DFT results

compound; symmetry; system; theory; remark; defect formation energy [eV]
AuSr2; I4/mcm; neutral nitrogen in an interstitial position (N_i), 24-atom cell, Au-rich; PET-OMat-S (machine-learned potential); -; -1.00
CdHg2Te3; Pmm2; neutral Hg vacancy (site 3 of 3), 24-atom cell, from the pure elements; r2SCAN-L; doubtful: it includes the strain energy of another functional's geometry; 1.45
AgBa4Ge; C2/c; neutral germanium-on-silver antisite defect (Ge_Ag), 24-atom cell, from the pure elements; PBEsol; -; -1.07
Cu2AuMg; P4/mmm; neutral magnesium monovacancy (V_Mg), 32-atom cell, from the pure elements; r²SCAN; -; 1.60